DFT results

* amorphous InGaZnO₄, O atom (bonded to 4 In; 3.58 Å from the defect) at interstitial H (charge -1; as a hydroxyl; nearest metals Ga at 2.3 Å, In at 2.4 Å, Ga at 2.4 Å, Ga at 2.6 Å and In at 3.0 Å): r²SCAN (remark: not checked against measurements; a learned potential made the glass; metals trap two of the electrons, and in HSE06 such forms are almost never as stable as charge +1; includes a lasting rearrangement of the glass; without the cell's charged background, about 0.2 eV higher per unit of positive charge; with the core hole its sign may differ) O 1s binding energy shift in the initial-state approximation, relative to the O mean in the pristine film 0.51 eV, change in the atom's initial-state O 1s binding energy on introducing the defect 0.09 eV